First-principles data

compound & symmetry & system & theory & distance from the Cd atom to its nearest neighbour, N (charge 0) [Å] & displacement of the Cd atom from the lattice site (charge 0) [Å] & distance from the Cd atom to its nearest neighbour, N (charge -1) [Å] & displacement of the Cd atom from the lattice site (charge -1) [Å] \\
\hline
Al7BN8 & Cm & Cd on B's site, an ordered alloy & r²SCAN & 2.18 & 0.14 & 2.20 & 0.09 \\